Computed values

| Formula | Symmetry | Theory | Formation energy [eV/atom] |
|---|---|---|---|
| Sc₂AsO₂ | I4/mmm, #139 | DFT (r2SCAN) | -2.8 |